Relaxed structures from a DFT study of an N dangling bond (backed by two Si and one Ga) near the interface of Si3N4 on the polar faces of Al0.25Ga0.75N

They can include metastable forms and reference structures, such as a clean host or a free molecule. Learned potentials proposed many of the starting structures, and made any amorphous part.

A periodic cell (Al20Ga55H20N146Si50, net moment 1 μB), relaxed in HSE06:
291
Lattice="11.4786 0 0 -0.4415 11.4701 0 -0.3003 -0.2072 23.7841" pbc="T T T"
H 7.311 10.318 0.02
N 10.199 1.201 0.477
N 0.039 6.633 0.533
N 9.173 4.409 0.676
N 6.993 1.981 0.802
N 3.833 2.715 0.83
N 0.751 3.524 0.837
N 6.089 5.027 0.76
N 2.125 8.902 0.849
N 10.566 9.684 0.831
N 4.307 11.077 0.769
N 8.307 7.375 0.92
N 5.246 8.044 0.916
N 1.639 0.418 0.961
N 3.101 5.808 0.965
N 7.475 10.423 1.009
Ga 8.746 2.499 1.244
Ga 10.142 7.861 1.334
Al 9.255 10.972 1.323
Ga 6.54 0.275 1.422
Ga 3.366 0.895 1.438
Al 0.408 1.68 1.358
Ga 5.688 3.192 1.397
Ga 10.952 4.874 1.393
Ga 7.834 5.576 1.439
Ga 1.788 7.053 1.374
Al 0.842 10.192 1.428
Ga 2.58 4.096 1.457
Al 4.765 6.27 1.453
Ga 6.99 8.634 1.546
Ga 3.903 9.332 1.498
N 9.233 10.941 3.24
N 0.364 1.76 3.275
N 8.796 2.519 3.254
N 10.968 4.851 3.307
N 10.107 7.846 3.294
N 0.867 10.081 3.336
N 6.531 0.208 3.372
N 3.499 0.959 3.386
N 5.665 3.325 3.357
N 2.58 4.058 3.406
N 7.829 5.552 3.364
N 4.83 6.334 3.375
N 1.737 7.118 3.373
N 3.902 9.326 3.424
N 6.952 8.618 3.454
Ga 1.693 0.451 3.922
Ga 10.104 1.247 3.943
Ga 7.003 2.017 3.928
Ga 9.207 4.291 3.949
Al 3.045 5.834 3.919
Ga 10.552 9.651 3.935
Ga 3.907 2.759 3.991
Ga 0.807 3.525 3.966
Al 6.093 5.06 3.974
Ga -0.029 6.613 3.993
Ga 8.336 7.346 3.977
Al 5.22 8.084 4.017
Al 2.144 8.859 4.003
Ga 7.458 10.439 3.972
Ga 4.35 11.148 4.04
N 3.005 5.849 5.849
N 1.704 0.467 5.899
N 10.107 1.233 5.895
N 6.995 1.964 5.903
N 3.901 2.754 5.935
N 0.782 3.549 5.922
N 9.259 4.307 5.899
N 6.113 5.05 5.859
N -0.025 6.566 5.943
N 8.343 7.368 5.913
N 5.197 8.137 5.897
N 2.172 8.86 5.906
N 10.545 9.657 5.885
N 7.43 10.462 5.923
N 4.376 11.136 5.993
Al 6.557 0.219 6.536
Ga 8.772 2.504 6.511
Ga 5.676 3.266 6.531
Ga 2.575 4.058 6.523
Al 10.99 4.809 6.521
Ga 7.881 5.565 6.495
Ga 4.78 6.327 6.515
Al 1.728 7.1 6.493
Ga 10.12 7.882 6.538
Ga 6.983 8.65 6.506
Al 3.902 9.372 6.531
Ga 9.22 10.922 6.545
Ga 3.462 0.969 6.573
Ga 0.393 1.743 6.562
Ga 0.837 10.153 6.557
N 6.548 0.224 8.444
N 11.002 4.8 8.415
N 7.835 5.563 8.429
N 1.734 7.105 8.384
N 6.954 8.633 8.449
N 3.931 9.341 8.426
N 3.438 1.006 8.547
N 0.43 1.705 8.534
N 8.77 2.509 8.451
N 5.638 3.295 8.491
N 2.621 4.014 8.486
N 4.833 6.324 8.475
N 10.115 7.923 8.478
N 0.854 10.201 8.533
N 9.223 10.921 8.491
Ga 9.209 4.32 9.022
Al 6.116 5.045 9.049
Ga -0.033 6.612 9.028
Ga 8.324 7.368 9.017
Al 5.233 8.097 9.032
Ga 10.097 1.235 9.119
Ga 6.993 2.014 9.082
Al 3.909 2.771 9.105
Ga 0.848 3.525 9.13
Ga 3.028 5.824 9.09
Ga 2.159 8.865 9.117
Ga 7.447 10.413 9.091
Ga 4.331 11.138 9.075
Al 1.727 0.461 9.178
Ga 10.563 9.707 9.213
N 9.204 4.328 10.94
N 6.136 5.016 10.941
N 8.351 7.393 10.924
N 5.217 8.093 10.919
N 10.084 1.3 11.049
N 7.049 2.006 11.05
N 3.916 2.776 11.018
N 2.97 5.85 11.037
N -0.012 6.651 10.95
N 7.45 10.414 11.043
N 4.296 11.058 11.047
N 1.716 0.465 11.123
N 0.826 3.51 11.124
N 2.186 8.816 11.085
N 10.566 9.772 11.224
Ga 10.969 4.877 11.53
Ga 6.529 0.199 11.568
Al 0.354 1.724 11.648
Al 8.806 2.588 11.562
Ga 5.691 3.254 11.641
Ga 7.874 5.632 11.579
Ga 4.789 6.28 11.554
Ga 10.106 7.917 11.608
Ga 6.993 8.608 11.561
Al 3.932 9.261 11.611
Ga 3.507 0.984 11.657
Al 1.671 7.079 11.678
Ga 2.597 4.073 11.784
Ga 0.94 10.115 11.889
Ga 9.136 11.048 11.867
H 0.242 1.537 13.223
N 6.119 0.099 13.419
H 3.92 1.216 13.359
N 8.946 2.972 13.358
N 10.794 5.202 13.456
N 8.073 5.784 13.492
N 4.995 6.114 13.453
N 1.389 7.157 13.549
N 9.992 7.811 13.495
N 6.974 8.292 13.453
N 4.057 8.695 13.562
N 8.928 0.07 13.667
N 5.546 3.165 13.722
N 2.933 4.274 13.66
N 1.582 9.837 13.828
H -0.031 4.529 13.883
Si 9.143 4.576 13.931
H 6.514 3.37 13.983
Si 8.398 7.423 14.007
Si 5.488 7.615 14.043
H 4.238 9.611 13.994
Si -0.22 6.838 14.117
Si 4.534 4.662 14.207
H 0.432 2.639 14.302
Si 2.375 8.344 14.321
Si 5.369 1.341 14.387
Si 8.877 1.65 14.422
Si 7.004 11.149 14.447
N 7.19 1.366 15.034
N 0.531 3.377 15.009
Si 2.151 3.89 15.122
Si 0.874 10.591 15.123
N 1.475 0.801 15.365
N 9.186 4.327 15.597
N 10.668 10.595 15.557
N 10.043 1.819 15.724
N 3.356 2.708 15.687
N 8.46 7.858 15.715
N 4.594 0.426 15.763
N 5.686 7.646 15.753
N 6.56 10.175 15.758
N 4.672 4.823 15.94
N -0.393 6.787 15.868
Si 10.579 3.435 16.015
N 2.803 8.04 16.008
Si -0.175 0.761 16.098
Si 2.959 1.16 16.154
H 9.061 5.128 16.199
N 1.926 5.238 16.252
Si 7.03 8.592 16.283
Si 9.805 7.593 16.75
Si 4.368 7.916 16.746
Si 4.504 3.331 16.826
N 1.307 10.044 16.77
Si 5.248 10.853 16.756
H 6.376 2.037 16.91
Si 0.468 5.733 17.004
Si 3.418 5.387 17.053
Si -0.352 10.196 17.168
N 4.247 9.558 17.384
N 11.042 4.195 17.459
Si 2.514 9.156 17.454
N 5.655 2.34 17.561
H 6.803 6.057 17.691
N 2.544 1.358 17.794
N 10.316 8.906 17.806
N -0.173 0.318 17.851
N 9.396 6.435 17.94
N 4.041 6.692 17.949
N 6.83 0.122 18.009
N 3.477 3.993 18.048
N 7.076 8.774 17.997
H 1.939 0.647 18.177
N 0.598 6.73 18.439
H 8.695 2.148 18.605
Si 7.925 5.996 18.643
Si 7.357 10.364 18.723
Si 2.654 2.728 18.799
Si 10.048 3.886 18.9
Si 5.885 1.274 19
N 9.632 2.208 18.988
N 8.344 4.431 19.192
Si 10.56 6.512 19.226
N 2.103 8.837 19.189
Si 10.35 0.682 19.271
N 8.963 10.67 19.357
Si 10.099 9.295 19.493
Si 6.494 8.127 19.56
Si 4.264 6.276 19.67
N 4.97 -0.069 19.804
N 1.291 3.028 19.833
Si 1.595 7.257 19.784
N 10.919 4.974 19.929
N 3.81 2.288 19.968
N 5.414 4.903 20.023
N 2.557 5.855 20.126
N 7.489 6.862 20.094
N 4.888 7.924 20.114
N 6.389 2.484 20.206
N 9.889 7.771 20.175
N 6.628 9.757 20.162
Si 7.095 4.056 20.287
N 2.129 0.316 20.364
N -0.034 9.888 20.442
Si 1.71 10.059 20.424
Si 1.112 4.656 20.468
Si 4.886 3.364 20.605
Si 4.775 9.738 20.648
Si 3.763 0.728 20.651
Si 1.118 1.595 20.91
N 10.981 0.929 21.001
H -0.39 10.701 20.958
Si 8.681 7.37 21.318
H 0.144 8.217 21.346
N 0.69 7.357 21.398
N 3.135 9.887 21.517
Si 7.254 10.089 21.762
N 8.368 0.272 22.025
N 7.341 4.318 22.028
N 0.764 4.826 22.182
N 9.536 6.026 22.214
N 8.185 8.737 22.173
N 5.525 10.147 22.25
N 4.063 0.939 22.328
N 4.503 3.638 22.262
H 7.566 0.817 22.354
Si 9.807 1.25 22.377
N 1.661 2.293 22.398
N 10.103 3.03 22.385
H 5.457 6.134 22.388
Si -0.176 6.237 22.492
Si 8.952 4.401 22.686
Si 5.758 4.745 22.788
Si 4.048 10.827 22.802
Si 3.417 2.409 22.893
Si 0.363 3.346 22.897
H 1.894 8.686 23.613
H 10.223 9.463 23.593
H 7.954 7.335 23.695
H 4.976 7.891 23.682

A periodic cell (Al20Ga55H20N146Si50, net moment 1 μB), relaxed in HSE06:
291
Lattice="11.4786 0 0 -0.4415 11.4701 0 -0.3003 -0.2072 23.7841" pbc="T T T"
H 7.303 10.32 0.016
N 10.198 1.203 0.476
N 0.037 6.635 0.534
N 9.172 4.41 0.675
N 6.993 1.982 0.803
N 3.835 2.716 0.83
N 0.751 3.524 0.84
N 6.091 5.028 0.759
N 2.124 8.903 0.848
N 10.565 9.685 0.829
N 4.308 11.076 0.767
N 8.306 7.376 0.917
N 5.245 8.044 0.914
N 1.638 0.418 0.963
N 3.1 5.808 0.966
N 7.473 10.422 1.005
Ga 8.745 2.5 1.243
Ga 10.14 7.861 1.333
Al 9.252 10.972 1.319
Ga 6.539 0.275 1.421
Ga 3.367 0.895 1.435
Al 0.406 1.681 1.358
Ga 5.689 3.194 1.395
Ga 10.95 4.876 1.392
Ga 7.835 5.577 1.438
Ga 1.787 7.053 1.373
Al 0.84 10.192 1.427
Ga 2.58 4.095 1.457
Al 4.766 6.27 1.451
Ga 6.988 8.634 1.543
Ga 3.902 9.332 1.496
N 9.229 10.941 3.236
N 0.36 1.759 3.276
N 8.794 2.519 3.252
N 10.965 4.851 3.306
N 10.103 7.845 3.293
N 0.863 10.079 3.335
N 6.528 0.207 3.371
N 3.497 0.958 3.385
N 5.663 3.325 3.357
N 2.578 4.056 3.406
N 7.827 5.551 3.363
N 4.829 6.333 3.374
N 1.734 7.117 3.372
N 3.9 9.326 3.423
N 6.95 8.617 3.452
Ga 1.69 0.45 3.919
Ga 10.099 1.245 3.941
Ga 7 2.016 3.925
Ga 9.204 4.291 3.948
Al 3.044 5.833 3.917
Ga 10.547 9.651 3.932
Ga 3.906 2.757 3.991
Ga 0.804 3.525 3.962
Al 6.091 5.06 3.972
Ga -0.033 6.612 3.992
Ga 8.332 7.346 3.977
Al 5.218 8.082 4.016
Al 2.141 8.857 3.999
Ga 7.455 10.438 3.97
Ga 4.348 11.147 4.038
N 3.002 5.847 5.848
N 1.7 0.464 5.899
N 10.099 1.23 5.893
N 6.991 1.962 5.9
N 3.898 2.751 5.938
N 0.777 3.549 5.918
N 9.254 4.305 5.898
N 6.11 5.047 5.858
N -0.03 6.565 5.942
N 8.337 7.366 5.913
N 5.194 8.134 5.897
N 2.168 8.857 5.902
N 10.536 9.656 5.882
N 7.424 10.46 5.921
N 4.372 11.134 5.994
Al 6.555 0.218 6.534
Ga 8.766 2.503 6.511
Ga 5.675 3.264 6.53
Ga 2.57 4.057 6.518
Al 10.985 4.808 6.52
Ga 7.877 5.564 6.496
Ga 4.777 6.324 6.515
Al 1.724 7.098 6.49
Ga 10.114 7.88 6.537
Ga 6.979 8.651 6.51
Al 3.898 9.368 6.528
Ga 0.829 10.147 6.547
Ga 9.211 10.92 6.548
Ga 3.458 0.966 6.57
Ga 0.384 1.743 6.552
N 6.545 0.225 8.44
N 8.762 2.507 8.45
N 10.996 4.797 8.414
N 7.83 5.56 8.43
N 1.73 7.102 8.381
N 3.926 9.337 8.424
N 0.417 1.706 8.521
N 5.637 3.292 8.49
N 2.614 4.013 8.483
N 4.83 6.32 8.476
N 10.108 7.918 8.477
N 6.948 8.635 8.453
N 0.841 10.19 8.521
N 9.21 10.917 8.496
N 3.431 0.999 8.556
Ga 9.203 4.316 9.026
Ga -0.038 6.61 9.025
Ga 8.317 7.365 9.019
Al 5.229 8.092 9.033
Al 1.698 0.451 9.143
Ga 10.085 1.234 9.118
Ga 6.991 2.01 9.094
Al 3.908 2.776 9.088
Ga 0.841 3.522 9.126
Al 6.114 5.041 9.053
Ga 3.024 5.823 9.088
Ga 2.152 8.862 9.113
Ga 7.432 10.417 9.111
Ga 4.341 11.127 9.066
Ga 10.55 9.703 9.213
N 9.2 4.324 10.942
N 6.131 5.006 10.948
N -0.013 6.649 10.946
N 8.344 7.389 10.924
N 5.21 8.089 10.918
N 10.078 1.296 11.043
N 3.914 2.767 11.011
N 2.968 5.844 11.035
N 4.297 11.053 11.049
N 1.681 0.448 11.088
N 7.051 2.005 11.058
N 0.823 3.503 11.121
N 2.181 8.815 11.081
N 7.417 10.424 11.064
N 10.551 9.768 11.222
Ga 3.47 0.961 11.478
Ga 10.966 4.875 11.529
Al 0.339 1.72 11.642
Al 8.809 2.583 11.579
Ga 7.872 5.627 11.591
Ga 4.787 6.276 11.556
Ga 10.099 7.911 11.606
Ga 6.987 8.606 11.568
Al 3.927 9.253 11.614
Ga 6.513 0.216 11.654
Ga 5.696 3.242 11.651
Al 1.669 7.076 11.675
Ga 2.591 4.071 11.781
Ga 0.923 10.1 11.886
Ga 9.112 11.049 11.88
H 0.265 1.513 13.218
H 3.694 1.213 13.383
N 9.007 2.97 13.367
N 6.977 8.258 13.443
N 6.062 0.251 13.499
N 10.814 5.211 13.451
N 8.089 5.772 13.501
N 5.002 6.106 13.452
N 1.399 7.161 13.546
N 9.998 7.81 13.492
N 8.897 0.108 13.648
N 2.958 4.263 13.65
N 4.065 8.692 13.557
N 5.49 3.106 13.728
N 1.585 9.839 13.822
H -0.006 4.54 13.873
Si 9.17 4.575 13.941
H 6.463 3.172 14.04
Si 8.403 7.418 14.006
Si 5.497 7.609 14.04
H 4.264 9.607 13.985
Si -0.21 6.844 14.114
Si 4.557 4.652 14.201
Si 4.963 1.312 14.279
H 0.467 2.638 14.307
Si 2.387 8.346 14.318
Si 8.992 1.661 14.455
Si 6.959 11.332 14.503
N 0.569 3.397 14.989
Si 2.181 3.897 15.112
Si 0.88 10.584 15.125
N 7.452 1.449 15.281
N 1.485 0.794 15.38
N 9.244 4.336 15.603
N 10.678 10.594 15.57
N 10.143 1.836 15.748
N 3.384 2.669 15.661
N 5.696 7.657 15.748
N 8.467 7.878 15.708
N 6.529 10.21 15.721
N 4.526 0.392 15.776
N 4.686 4.802 15.932
N -0.378 6.799 15.868
Si 10.64 3.453 16.02
N 2.815 8.041 16.005
Si -0.133 0.751 16.133
Si 2.935 1.147 16.205
H 9.101 5.126 16.214
N 1.951 5.244 16.241
Si 7.033 8.633 16.253
Si 9.807 7.595 16.744
Si 4.38 7.917 16.745
Si 5.233 10.849 16.748
Si 4.521 3.311 16.82
N 1.317 10.037 16.77
H 6.366 2.013 16.867
Si 3.441 5.38 17.046
Si 0.493 5.748 17.002
Si -0.34 10.179 17.175
N 4.253 9.55 17.398
N 5.657 2.31 17.546
N 11.085 4.207 17.469
Si 2.523 9.15 17.458
H 6.813 6.051 17.679
N 2.504 1.38 17.822
N 10.321 8.898 17.813
N -0.145 0.296 17.875
N 9.405 6.432 17.931
N 4.058 6.685 17.943
N 6.831 0.113 18.004
N 3.484 3.98 18.029
N 7.081 8.788 17.977
H 1.864 0.692 18.192
N 0.611 6.736 18.44
H 8.762 2.142 18.493
Si 7.932 5.993 18.633
Si 7.362 10.366 18.716
Si 2.651 2.746 18.815
Si 10.067 3.89 18.899
Si 5.902 1.27 18.988
N 9.654 2.207 18.974
N 8.356 4.43 19.188
Si 10.567 6.517 19.219
N 2.108 8.839 19.192
Si 10.36 0.68 19.28
N 8.967 10.671 19.358
Si 6.499 8.132 19.541
Si 10.103 9.295 19.497
Si 4.274 6.279 19.668
N 4.972 -0.061 19.8
N 1.286 3.038 19.844
Si 1.603 7.26 19.789
N 10.924 4.983 19.933
N 3.8 2.302 19.984
N 5.42 4.903 20.018
N 2.565 5.856 20.126
N 7.494 6.867 20.079
N 4.894 7.927 20.105
N 6.39 2.484 20.197
N 9.895 7.769 20.174
N 6.632 9.757 20.155
Si 7.105 4.052 20.279
N 2.132 0.318 20.372
N -0.03 9.886 20.45
Si 1.715 10.062 20.427
Si 1.114 4.665 20.476
Si 3.766 0.736 20.649
Si 4.894 3.365 20.605
Si 4.781 9.741 20.642
Si 1.122 1.598 20.917
N 10.983 0.933 21.004
H -0.385 10.699 20.965
Si 8.682 7.369 21.311
H 0.151 8.219 21.346
N 0.695 7.358 21.401
N 3.142 9.888 21.516
Si 7.258 10.088 21.755
N 8.372 0.272 22.024
N 7.346 4.315 22.022
N 0.766 4.83 22.188
N 9.536 6.028 22.213
N 8.189 8.736 22.167
N 5.531 10.149 22.244
N 4.069 0.94 22.328
N 4.513 3.639 22.264
H 7.567 0.815 22.352
Si 9.808 1.252 22.378
N 1.665 2.297 22.403
N 10.107 3.032 22.385
H 5.468 6.136 22.386
Si -0.176 6.24 22.493
Si 8.955 4.402 22.683
Si 5.765 4.746 22.786
Si 4.053 10.827 22.798
Si 3.423 2.411 22.892
Si 0.365 3.349 22.9
H 1.892 8.686 23.612
H 10.221 9.462 23.591
H 7.954 7.334 23.692
H 4.974 7.89 23.679
